First-principles data

Compound; Symmetry; System; Functional; Result
Al₃InPSb₃; Pm, No. 6; -; PET-OMat-S (machine-learned potential); bulk modulus B 50 GPa
ScHf₂Si₂ (scandium hafnium silicide); P4/mbm, No. 127; Al substituting for Si, site fraction 1/12; DFT (r2SCAN); "cell length a 7.079 Å; lattice parameter c 3.660 Å; ⟨dNN⟩ (dopant site, 9-fold coordination) 2.795 Å; per-atom volume change ΔV/V0 0.623 %"
Ir4Co; R-3m; (10-11) surface, 9.3 Å film; DFT (PBEsol); "average distance from each atom to its closest neighbor 2.554 Å; slab thickness between the outermost nuclei 8.361 Å; shortest interatomic distance 2.508 Å"
Cd₃ZnS₄ (cadmium zinc sulfide); R3m, No. 160; (112̄0) slab, slab thickness = 10.1 Å; PET-OMat-S (machine-learned potential); E_surf 0.32 J/m^2